When TcSr2CsO6 in I-4, tetragonal is calculated with DFT (r2SCAN), the volumetric mass density is 5.36 g/cc and the atomization energy per atom is 4.99 eV per atom.

When MgH2F4 in P2_1/c, monoclinic is calculated with rev-vdW-DF2, the atomic volume is 10 Å³/atom.

When PtCeSi in P6_3/mmc, hexagonal is calculated with DFT (r2SCAN), the atomic volume is 21 Å³/atom.

We ran DFT-PBE on Os3PrB2 in P6/mmm, hexagonal and found that its E_form is -0.2 eV per atom.

When K2Tl2Al3F13 in P-1 is calculated with r2SCAN+rVV10, the volumetric mass density is 4.49 g/cc, the E_compound − E_competing phases is 32 meV/atom and the atomization energy per atom is 4.84 eV per atom.

We ran DFT (r2SCAN) on CrTiAs in Pnma, orthorhombic and found that its atomic volume is 15 Å³/atom.

We ran r2SCAN+rVV10 on Mn2TlAsTe in P4/nmm and found that its highest magnetic moment on any atom is 3.98 Bohr magnetons, its J_s is 0.00 T and its energetic preference for ferromagnetism over the lowest-lying alternative ordering is -380 meV per magnetic atom.

We ran DFT-PBE on PtIrNaB2 in Fdd2, orthorhombic and found that its volumetric mass density is 9.81 g/cc, its E_compound − E_competing phases is -63 meV/atom, its atomization energy per atom is 5.65 eV per atom and its N(E_F) is 0.07 per eV per atom.

We ran r2SCAN with spin-orbit coupling in second variation on MoCrCl4F2 in P4/m, tetragonal and found that its K (r2SCAN) is -0.33 MJ/m³, its magnetic anisotropy energy (MAE) per magnetic atom calculated with the r²SCAN functional is -0.183 meV and its orbital magnetic moment of the most magnetic atom (r2SCAN) is -0.024 Bohr magnetons.

We ran r2SCANh on Hf2BiTlO6 in R3, rhombohedral and found that its calculated smallest valence-to-conduction band separation at the same k-point is 3.38 eV, its volumetric mass density is 9.93 g/cc and its E_compound − E_competing phases is 77 meV/atom.

We ran hybrid DFT (HSE06) on In3Hg2Ag3Te8 in P-4, tetragonal and found that its calculated smallest valence-to-conduction band separation at the same k-point is 0.70 eV.

When Ir3CeSi2 in Imma, orthorhombic is calculated with DFT-PBE, the calculated VBM–CBM gap is 0.0 eV.

When YRb3Cl6 in Fm-3m, cubic is calculated with r2SCAN+rVV10, the volumetric mass density is 2.59 g/cc, the E_compound − E_competing phases is 93 meV/atom and the atomization energy per atom is 3.90 eV per atom.

When TaAcMgRaO6 in P2_1/m, monoclinic is calculated with hybrid DFT (HSE06), the calculated smallest valence-to-conduction band separation at the same k-point is 5.64 eV.

When Be2Pt3Tb in P6/mmm, hexagonal is calculated with DFT-PBE (remark: 4f moments left out), the magnetization M is 0.0 μ_B/atom.

When Nb5K2O9 in P4/mmm, tetragonal is calculated with DFT (r2SCAN), the E_form is -2.6 eV per atom.

When NaIn3Te4 in I422 is calculated with HSEsol, the E_form is -0.5 eV per atom.

When KFeO3 in P4mm is calculated with DFT (r2SCAN), the E_form is -1.4 eV per atom.

In experiments on AgAsS2 (smithite, C2/c), the density is 4.88 g/cm³ (directly measured on mineral). We ran DFT-PBE on AgAsS2 in R-3m, rhombohedral and found that its volumetric mass density is 5.33 g/cc, its E_compound − E_competing phases is 91 meV/atom and its atomization energy per atom is 2.94 eV per atom.

We ran r2SCAN0 on RbB2F7 in C2 and found that its E_form is -3.2 eV per atom.

We ran rev-vdW-DF2 on TaPd2S4 in P4/mmm, tetragonal and found that its atomic volume is 20 Å³/atom.

When AlGaCoO4 in Imma, orthorhombic is calculated with r2SCAN+U, the atomic volume is 10 Å³/atom.

We ran HSEsol on Cd3K2RbSb3 in P-62m, hexagonal and found that its magnetization M is 0.0 μ_B/atom.

We ran DFT (r2SCAN) on Al6YbGd in I4mm, tetragonal and found that its magnetization M is 0.0 μ_B/atom.

We ran DFT (r2SCAN) on CdBiS2Cl in Pnma, orthorhombic and found that its volumetric mass density is 5.78 g/cc, its E_compound − E_competing phases is -17 meV/atom and its atomization energy per atom is 2.92 eV per atom.

When Mn4WS8 in Cm is calculated with DFT (r2SCAN) (remark: the magnetic order is undecided), the highest magnetic moment on any atom is 4.02 Bohr magnetons and the J_s is 0.00 T.

We ran vdW-DF3-opt2 on IrAgO2 in R-3m, rhombohedral and found that its atomic volume is 13 Å³/atom.

We ran DFT (r2SCAN) on CdCu2Se6 in P2_1/c, monoclinic and found that its volumetric mass density is 6.24 g/cc, its E_compound − E_competing phases is 32 meV/atom, its atomization energy per atom is 2.90 eV per atom and its N(E_F) is 0.42 per eV per atom.

When CrK3O4 in I-42m, tetragonal is calculated with r2SCAN+U (remark: the magnetic order is undecided), the highest magnetic moment on any atom is 0.78 Bohr magnetons, the J_s is 0.00 T and the energetic preference for ferromagnetism over the lowest-lying alternative ordering is -1 meV per magnetic atom.

We ran the free ion's multiplets on GaZnEuO4 in R3m, rhombohedral and found that its theoretical free-ion effective moment per f ion at 300 K is 3.1 Bohr magnetons.

We ran DFT (r2SCAN) on FeNi2Se4 in Fd-3m, cubic and found that its volumetric mass density is 6.17 g/cc, its atomization energy per atom is 3.82 eV per atom and its N(E_F) is 0.42 per eV per atom.

When Ir4Ni in Immm, orthorhombic is calculated with DFT (r2SCAN), the atomic volume is 14 Å³/atom.